Calculated properties

Calculations on C substituting for Se in 2H-tungsten diselenide with r²SCAN+rVV10 with HSE06 band edges (remark: further charges may be stable) yield a unpaired electrons (charge 0) of 0.00 and a unpaired electrons (charge -1) of 1. With r²SCAN with HSE06 band edges, we obtain for a Ge vacancy defect in tetragonal lithium calcium germanate (space group No. 121) (remark: further charges may be stable) a unpaired electrons (charge +3) of 1, a unpaired electrons (charge +2) of 0.00, a unpaired electrons (charge +1) of 1, a unpaired electrons (charge 0) of 0.00, a unpaired electrons (charge -3) of 1 and a unpaired electrons (charge -4) of 0.00. With r²SCAN with HSE06 band edges, we obtain for an Ag-on-Mg antisite defect in tetragonal SnMgAg2S4 (space group No. 111) a unpaired electrons (charge 0) of 1 and a unpaired electrons (charge -1) of 0.00. Calculations on N on O's site in Sr2Ti3O8 (space group C2/m) (site 4i at 0.09 0 0.4) with r²SCAN with HSE06 band edges yield a unpaired electrons (charge +3) of 0.00, a unpaired electrons (charge +2) of 1, a unpaired electrons (charge +1) of 0.00 and a unpaired electrons (charge -1) of 0.00. With r²SCAN+rVV10 with HSE06 band edges, we obtain for Mn substituting for In in chalcopyrite silver indium selenide (space group No. 122) (remark: further charges may be stable) a unpaired electrons (charge 0) of 4 and a unpaired electrons (charge -1) of 5. Calculations on interstitial Mo in tetragonal MoLa2O6 (space group No. 142) with r²SCAN with HSE06 band edges yield a unpaired electrons (charge -1) of 1. Calculations on Ti on Te's site in CaTiTeO6 (space group P312) with r²SCAN with HSE06 band edges (remark: further charges may be stable) yield a unpaired electrons (charge 0) of 0.00, a unpaired electrons (charge -1) of 1 and a unpaired electrons (charge -2) of 0.00. With r²SCAN with HSE06 band edges, we obtain for C substituting for O in coesite (silica) (8f site at (0.23, 0.35, 0.67)) (remark: further charges may be stable) a unpaired electrons (charge +2) of 0.00, a unpaired electrons (charge +1) of 1, a unpaired electrons (charge 0) of 2 and a unpaired electrons (charge -2) of 0.00. Calculations on a Si vacancy defect in petedunnite (ZnCaSi2O6) (space group No. 15) with r²SCAN with HSE06 band edges yield a unpaired electrons (charge -4) of 0.00. Calculations on a Ti vacancy defect in LiNbO3-type magnesium titanate (space group No. 161) with r²SCAN with HSE06 band edges (remark: further charges may be stable) yield a unpaired electrons (charge +4) of 0.00, a unpaired electrons (charge +3) of 1, a unpaired electrons (charge +1) of 1, a unpaired electrons (charge 0) of 0.00, a unpaired electrons (charge -3) of 1 and a unpaired electrons (charge -4) of 0.00. Calculations on La substituting for Ca in cubic Ca3SrO4 (space group No. 221) with r²SCAN with HSE06 band edges (remark: further charges may be stable) yield a unpaired electrons (charge +1) of 0.00 and a unpaired electrons (charge 0) of 1. Calculations on Ge substituting for B in wurtzite boron nitride with r²SCAN with HSE06 band edges yield a unpaired electrons (charge +1) of 0.00, a unpaired electrons (charge 0) of 1 and a unpaired electrons (charge -1) of 0.00.